According to DD-RSH-CAM, C(Zr) in ferroelectric orthorhombic zirconia (remark: this charge state isn't settled) has a d_min(C–O), q = +4 of 1.22 Å and a carbon displacement from the lattice site in the +4 charge state of 1.17 Å.

At the DD-RSH-CAM level, C(i) in ordered Mg0.5Zn0.5O (Pmc2_1) (ordered phase of the alloy) (remark: this charge state isn't settled) shows a d_min(C–O), q = +4 of 1.25 Å, a d_min(C–O), q = +2 of 1.26 Å, a d_min(C–O), q = +1 of 1.19 Å and a d_min(C–O), q = 0 of 1.28 Å.